According to DFT (PBEsol), rhombohedral ordered In0.4Ga0.4Al0.2Sb (R3m, rhombohedral) (remark: doubtful: two programs disagree under PBEsol) has a lattice thermal conductivity along the c axis at 300 K of 8.062 W/(m K).

At the MS1 level, orthorhombic In2N4ScY (Pmm2, orthorhombic) (ε_[001] = -3%, uniaxial) shows a volume of 12.7 Å³ per atom.

At the r2SCAN meta-GGA level, tetragonal Ti2W (I4/mmm, tetragonal) ((001) biaxial strain, ε = +1.5%) shows a volume of 16.7 Å³ per atom.

According to DFT-LDA, Ti2NbAl5 (Pmmm) has a density of states within about 0.2 eV of the Fermi level of 0.424 states/eV per atom.

At the r2SCAN meta-GGA level, tetragonal Al3CuP2Se2 (P-4m2, tetragonal) (remark: doubtful) shows a static dielectric constant of 9.2.

At the PET-OMat-S (machine-learned potential) level, LiCuIn2Se4 (I-42m) shows an elastic constant C44 of 24.55 GPa, a highest zone-centre vibration of the computed cell of 340.7 cm⁻¹, a Poisson's ratio (Hill average) of 0.309, a longitudinal speed of sound in a polycrystal of 3.645 km/s, a transverse speed of sound in a polycrystal of 1.917 km/s and an elastic Debye temperature of 215.3 K.

At the rev-vdW-DF2 level, monoclinic AgAu3Li4S4 (C2/m, monoclinic) (remark: doubtful: it includes the strain energy of another functional's geometry) shows a formation energy of -0.77 eV per atom.

At the r2SCAN+rVV10 level, monoclinic GePt3Se4Te4 (Cm, monoclinic) shows a transverse speed of sound in a polycrystal of 1.728 km/s and an elastic Debye temperature of 198.4 K.

At the r2SCAN0 level, rhombohedral Ag3Na3Sb2 (R-3m, rhombohedral) (ε_[0001] = -1%, uniaxial) shows a volume of 26.0 Å³ per atom.

According to HSE06+D3(BJ), monoclinic ordered MoS1.5Te0.5 (Pm, monoclinic) has a bulk modulus of 69 GPa.

When O2Pb (β, P42/mnm) is measured, the optical gap is 1.7 eV. According to DFT (PBEsol), α-O2Pb (Pbcn, orthorhombic) has a computed band gap of 0.00 eV.

According to HSE06 hybrid DFT, Ru (ε_[11-20] = -1.5%, uniaxial) has a lowest optical phonon at the zone centre (negative if imaginary) of 206.8 cm⁻¹.